Q: What does r2SCAN meta-GGA give for DyGaNi2 (space group Pnma, No. 62)?
A: The shear modulus G is 37 GPa and the tensile modulus is 100 GPa.